DFT results

[GGA-PBEsol] CsPt2Te3 (space group R-3m): hole mass (harmonic mean over directions) = 0.608 m_e
[PBE+D3(BJ)] Al1 B2 N3 (space group No. 194), under an applied pressure of 6 GPa (remark: doubtful): hole mass (harmonic mean over directions) = 2.749 m_e
[GGA-PBE] Bi3AlO6 (bismuth aluminum oxide) (space group No. 44): hole mass (harmonic mean over directions) = 0.884 m_e
[GGA-PBEsol] Bi5SbSe9, sheet: hole mass (harmonic mean over directions) = 0.732 m_e
[r2SCAN meta-GGA] Ga1 O4 P1 (space group No. 82) (remark: doubtful): hole mass (harmonic mean over directions) = 4.579 m_e
[GGA-PBEsol] Ba1 H2 S2 Ti1 (space group No. 25): hole mass (harmonic mean over directions) = 0.288 m_e
[GGA-PBE] Si1 Sn1 (space group No. 160), -3% (0001) biaxial strain, out-of-plane dimension fixed: hole mass (harmonic mean over directions) = 0.120 m_e, energy relative to the unstrained cell = 23.95 meV/atom, mean in-plane stress, positive in tension = -4.836 GPa
[revPBE] As2 B4 P1 Sb1 (space group No. 111): hole mass (harmonic mean over directions) = 0.245 m_e